First-principles data

According to r2SCAN+rVV10, Ir(111) with adsorbed SF<sub>4</sub> and no other surface species or termination layer (coverage 0.98 per nm², reacted: split into SF3 (on Ir) and F (on Ir), 1 S-F bond opened) (remark: this method missed its lab check; other products may be lower) has a reactive adsorption energy from the gas (negative if exothermic) of -1.42 eV.